- tetragonal Ru₄CoAu₄ [I4/mmm, no. 139]: HSEsol (remark: doubtful) volume per atom 14.9 Å3/atom
- MgRh3In2 [P4/mmm], (110) surface, 6.7 Å film: DFT (PBEsol) γ_surf 1.62 J m-2
- ZrBi [P4/nmm], neutral C interstitial, 32-atom cell: optB88-vdW D(E) averaged from about 0.4 eV below to about 0.4 eV above EF 0.596 states/eV per atom
- monoclinic MgCd₂Zn₂O₅ [Cm, no. 8], Ga_Zn (site 2 of 2), 1 in 6: DFT (r2SCAN) ΔE_sub -0.86 eV
- monoclinic MoRuGe₄ [P2₁/m, no. 11]: DFT (r2SCAN) min. internuclear distance 2.529 Å
- rhombohedral Y₄PdZn₂Al (101̄0) [R3̄m, no. 166], 7.2 Å film: DFT (PBEsol) γ_surf 1.34 J m-2
- SnSi4 [Imma], neutral Si vacancy (site 4 of 4), 50-atom cell: DFT (r2SCAN) average outward breathing displacement of the defect's nearest neighbours -0.319 Å, maximum atomic displacement in the host lattice 0.491 Å
- monoclinic Mo₅Si₃ (pentamolybdenum trisilicide) [C2/c, no. 15], Mg_Mo (15-fold site), 1 in 20: hybrid DFT (HSE06) ΔE_sub 1.03 eV
- triclinic MoW₅Fe₂S₈ [P1, no. 1]: DFT (r2SCAN) avg. distance from W to its 9 NNs 2.570 Å
- tetragonal La₂Pd₄AgSi₃ [P4̄m2, no. 115], Cu_Pd (site 2 of 3), 1 in 16: hybrid DFT (HSE06) D(E) averaged from about 0.4 eV below to about 0.4 eV above EF 0.430 states/eV per atom
- hexagonal Ti₃Ir₂NiGa₃ [P6̄2m, no. 189]: hybrid DFT (HSE06) calculated Eg 0.00 eV
- Zn6S5Se [C222]: DFT (r2SCAN) formation enthalpy -0.97 eV/atom
- monoclinic CoCr₂Se₄ (110) [C2/m, no. 12], 6.8 Å film: MACE-MPA-0 (machine-learned potential) γ_surf 0.50 J m-2
- tetragonal Sc₃Pd₂Cu (110) [P4/mmm, no. 123], 6.9 Å film: DFT (r2SCAN) D(E) averaged from about 0.2 eV below to about 0.2 eV above EF 0.749 states/eV per atom
- Rb2VF2Cl4 [C2/m], (110) surface, 11.2 Å film: hybrid DFT (HSE06) CBM depth below vacuum 4.48 eV
- ZrVTe₄, As_Te (next to 1 V and 2 Zr) in a sheet, 1 in 24: DFT (PBEsol) (remark: doubtful) vacuum work function 4.85 eV
- tetragonal Ti₃Pd₅ [P4/mmm, no. 123], Sn_Pd (next to 2 Pd and 8 Ti), 1 in 20: hybrid DFT (HSE06) ΔE_sub 0.37 eV
- orthorhombic K₂BC₃N₃ [Fdd2, no. 43], O_N (5-fold site), 1 in 12: hybrid DFT (HSE06) lattice parameter along the a axis 10.75 Å, lattice parameter b 13.54 Å, cell parameter along the c axis 9.004 Å, d_avg (doped site to nearest atom) 1.237 Å, volume change per atom -0.606 %
- Co3GaN [R-3m], C substituting for N, 1 in 7: PBEsol+DMFT largest persistent d-electron local moment in the paramagnet 0.480 μ_B, instantaneous d-shell moment (maximum over sites) 1.490 μ_B
- orthorhombic MgCd₂ZnTe₂S₂ [Cmm2, no. 35]: hybrid DFT (HSE06) ρ_calc 4.709 g/cm³, mean nearest-neighbour distance 2.529 Å, lattice parameter along the a axis 8.546 Å, lattice parameter b 8.660 Å, cell parameter along the c axis 6.041 Å, avg. distance from Te to its 4 NNs 2.743 Å
- T′-lanthanum cuprate [I4/mmm, no. 139], Co_Cu, 1 in 5: DFT (r2SCAN) D(E) averaged from about 0.4 eV below to about 0.4 eV above EF 0.127 states/eV per atom, spin polarisation in the vicinity of the Fermi level -31.21 %, cell spin magnetic moment 3.141 μ_B, highest spin moment of any atom 2.021 μ_B
- IrAgBi2O8 [P2/m], Te substituting for Bi, 1 in 4: PET-OMAD-S (machine-learned potential) (remark: doubtful: this method may have relaxed the cell to another structure than the given one) ΔE_sub 0.44 eV
- A15 Mo₃Ir: rev-vdW-DF2 D(E) averaged from about 0.4 eV below to about 0.4 eV above EF 1.123 states/eV per atom
- tetragonal ThP₂S₆ [P4₂/m, no. 84]: hybrid DFT (HSE06) calculated Eg 3.49 eV